{"formula": "non-crystalline In–Ga–Zn oxide with [In]:[Ga]:[Zn] = 2:1:2", "case": "O atom (bonded to 1 In, 1 Ga and 1 Zn; 1.80 Å from the defect) at interstitial H (charge -1; as a hydroxyl; nearest metals Zn at 2.4 Å, In at 2.5 Å, Zn at 2.6 Å, Zn at 3.0 Å and In at 3.0 Å)", "xc": "DFT-r2SCAN", "remark": "such values missed their lab check; a learned potential made the glass; it may ionize in a larger cell; metals trap two of the electrons, and in HSE06 such forms are almost never as stable as charge +1; includes a lasting rearrangement of the glass", "¹⁷O NMR quadrupolar coupling parameter C_Q [MHz]": 3.73, "electric-field-gradient (EFG) asymmetry η": 0.28}
{"formula": "amorphous In-Ga-Zn oxide (In:Ga:Zn = 1:1:2)", "case": "O atom (bonded to 1 Ga and 2 Zn; 3.23 Å from the defect) at an O vacancy holding one H (charge -1; as H on metal; the missing O was bonded to 1 Ga and 2 Zn; nearest metals Zn at 1.6 Å, Ga at 1.7 Å, Zn at 2.1 Å, Zn at 3.2 Å and Ga at 3.3 Å)", "xc": "HSE06 on r²SCAN geometries", "remark": "such values missed their lab check; a learned potential made the glass; it may ionize in a larger cell; metals trap two of the electrons, and in HSE06 such forms are almost never as stable as charge +1", "¹⁷O NMR quadrupolar coupling parameter C_Q [MHz]": 4.92}
{"formula": "non-crystalline In–Ga–Zn oxide with [In]:[Ga]:[Zn] = 1:4:1", "case": "O atom (bonded to 3 Ga at 1.86 to 1.88 Å) (the lower in coupling of 2 such), quenched, defect-free, sample ID 4", "xc": "DFT-r2SCAN", "remark": "such values missed their lab check; a learned potential made the glass", "¹⁷O NMR quadrupolar coupling parameter C_Q [MHz]": 4.84, "electric-field-gradient (EFG) asymmetry η": 0.53}
{"formula": "amorphous In-Zn-O with In:Zn = 5:1", "case": "O atom (bonded to 4 In; 2.58 Å from the defect) at an O vacancy (charge +2; the missing O was bonded to 3 In; nearest metals In at 2.3 Å, In at 2.5 Å, In at 3.2 Å, In at 3.6 Å and In at 3.7 Å)", "xc": "LAK on r²SCAN geometries", "remark": "such values missed their lab check; a learned potential made the glass; includes a lasting rearrangement of the glass", "¹⁷O NMR quadrupolar coupling parameter C_Q [MHz]": 2.49}
{"formula": "amorphous In-Ga-O with In:Ga = 1:1", "case": "O atom (neighbours Ga at 1.90 Å (which has 3 O), In at 2.10 Å (6 O), In at 2.17 Å (6 O); 2.13 Å from the defect) at an O vacancy (charge 0; the missing O was bonded to 1 In and 2 Ga; nearest metals Ga at 1.5 Å, Ga at 1.7 Å, In at 2.3 Å, In at 3.5 Å and In at 3.6 Å)", "xc": "LAK on r²SCAN geometries", "remark": "such values missed their lab check; a learned potential made the glass", "¹⁷O NMR quadrupolar coupling parameter C_Q [MHz]": 4.08, "electric-field-gradient (EFG) asymmetry η": 0.69}
{"formula": "amorphous In-Ga-O with In:Ga = 1:2", "case": "O atom (bonded to 2 In and 2 Ga at 1.89 to 2.34 Å), quenched, defect-free, sample ID 8", "xc": "HSE06 on r²SCAN geometries", "remark": "such values missed their lab check; a learned potential made the glass", "¹⁷O NMR quadrupolar coupling parameter C_Q [MHz]": -3.04}
{"formula": "amorphous Ga-Zn-O with Ga:Zn = 5:1", "case": "O atom (bonded to 3 Ga; 2.72 Å from the defect) at an O vacancy (charge 0; the missing O was bonded to 2 Ga and 1 Zn; nearest metals Zn at 1.6 Å, Ga at 1.7 Å, Ga at 1.7 Å, Ga at 3.2 Å and Ga at 3.7 Å)", "xc": "HSE06 on r²SCAN geometries", "remark": "such values missed their lab check; a learned potential made the glass", "¹⁷O NMR quadrupolar coupling parameter C_Q [MHz]": 7.09}
{"formula": "amorphous In-Zn-O with In:Zn = 1:3", "case": "O atom (bonded to 1 In and 3 Zn; 3.75 Å from the defect) at interstitial H (charge +1; as a hydroxyl; nearest metals Zn at 2.4 Å, Zn at 2.4 Å, Zn at 2.6 Å, Zn at 2.6 Å and In at 2.6 Å)", "xc": "LAK on r²SCAN geometries", "remark": "such values missed their lab check; a learned potential made the glass", "¹⁷O NMR quadrupolar coupling parameter C_Q [MHz]": 1.53}
{"formula": "non-crystalline In–Ga–Zn oxide with [In]:[Ga]:[Zn] = 2:1:1", "case": "O atom (bonded to 1 In, 1 Ga and 1 Zn; 3.65 Å from the defect) at interstitial H (charge +1; as a hydroxyl; nearest metals Ga at 2.4 Å, Ga at 2.6 Å, Ga at 2.8 Å, In at 3.1 Å and Zn at 3.1 Å)", "xc": "LAK on r²SCAN geometries", "remark": "such values missed their lab check; a learned potential made the glass", "¹⁷O NMR quadrupolar coupling parameter C_Q [MHz]": 5.10}
{"formula": "amorphous Ga-Zn-O with Ga:Zn = 2:1", "case": "O atom (bonded to 3 Ga at 1.85 to 1.96 Å), quenched, defect-free, sample ID 6", "xc": "DFT-r2SCAN", "remark": "such values missed their lab check; a learned potential made the glass", "¹⁷O NMR quadrupolar coupling parameter C_Q [MHz]": 4.40, "electric-field-gradient (EFG) asymmetry η": 0.35}
{"formula": "amorphous Ga-Zn-O with Ga:Zn = 1:5", "case": "O atom (bonded to 4 Zn; 3.27 Å from the defect) at interstitial H (charge +1; as a hydroxyl; nearest metals Zn at 2.5 Å, Ga at 2.5 Å, Zn at 2.5 Å, Zn at 2.6 Å and Zn at 2.7 Å)", "xc": "HSE06 on r²SCAN geometries", "remark": "such values missed their lab check; a learned potential made the glass", "¹⁷O NMR quadrupolar coupling parameter C_Q [MHz]": 1.55}
{"formula": "amorphous In-Ga-Zn oxide (In:Ga:Zn = 3:1:1)", "case": "O atom (bonded to 3 In; 3.71 Å from the defect) at interstitial H (charge -1; as a hydroxyl; nearest metals Zn at 2.4 Å, Zn at 2.7 Å, In at 2.7 Å, In at 2.9 Å and In at 2.9 Å)", "xc": "HSE06 on r²SCAN geometries", "remark": "such values missed their lab check; a learned potential made the glass; metals trap two of the electrons, and in HSE06 such forms are almost never as stable as charge +1; includes a lasting rearrangement of the glass", "¹⁷O NMR quadrupolar coupling parameter C_Q [MHz]": 6.52}
{"formula": "amorphous In-Zn-O with In:Zn = 2:1", "case": "O atom (bonded to 2 In and 1 Zn; to 3 In without the defect; 2.48 Å from the defect) at an O vacancy (charge +2; the missing O was bonded to 2 In and 2 Zn; nearest metals Zn at 2.0 Å, In at 2.2 Å, Zn at 2.3 Å, In at 2.4 Å and In at 3.6 Å)", "xc": "LAK on r²SCAN geometries", "remark": "such values missed their lab check; a learned potential made the glass; includes a lasting rearrangement of the glass", "¹⁷O NMR quadrupolar coupling parameter C_Q [MHz]": -3.72}
{"formula": "amorphous Ga-Zn-O with Ga:Zn = 1:2", "case": "O atom (bonded to 2 Ga and 1 Zn; 3.37 Å from the defect) at an O vacancy (charge 0; the missing O was bonded to 1 Ga and 3 Zn; nearest metals Zn at 1.7 Å, Zn at 1.8 Å, Zn at 1.9 Å, Ga at 3.0 Å and Zn at 3.2 Å)", "xc": "HSE06 on r²SCAN geometries", "remark": "such values missed their lab check; a learned potential made the glass; includes a lasting rearrangement of the glass", "¹⁷O NMR quadrupolar coupling parameter C_Q [MHz]": 4.83}
{"formula": "non-crystalline In–Ga–Zn oxide with [In]:[Ga]:[Zn] = 4:2:3", "case": "O atom (bonded to 2 In and 1 Ga; 2.45 Å from the defect) at an O vacancy holding one H (charge -1; as H on metal; the missing O was bonded to 2 In and 1 Ga; nearest metals In at 1.8 Å, In at 1.8 Å, Ga at 2.1 Å, In at 3.1 Å and Ga at 3.2 Å)", "xc": "DFT-r2SCAN", "remark": "such values missed their lab check; a learned potential made the glass; it may ionize in a larger cell; metals trap two of the electrons, and in HSE06 such forms are almost never as stable as charge +1", "¹⁷O NMR quadrupolar coupling parameter C_Q [MHz]": 3.31, "electric-field-gradient (EFG) asymmetry η": 0.05}
{"formula": "InGaZnO₄ quenched into the amorphous state at 3 K ps⁻¹", "case": "O atom (neighbours Zn at 1.89 Å (which has 4 O), Zn at 1.95 Å (5 O), Zn at 2.05 Å (3 O), In at 2.11 Å (4 O); 2.52 Å from the defect) at an O vacancy holding one H (charge +1; as H on metal; the missing O was bonded to 2 In and 2 Zn; nearest metals Zn at 1.9 Å, In at 2.0 Å, Zn at 2.3 Å, In at 2.4 Å and Ga at 3.4 Å)", "xc": "HSE06 on r²SCAN geometries", "remark": "such values missed their lab check; a learned potential made the glass", "¹⁷O NMR quadrupolar coupling parameter C_Q [MHz]": -3.44, "electric-field-gradient (EFG) asymmetry η": 0.72}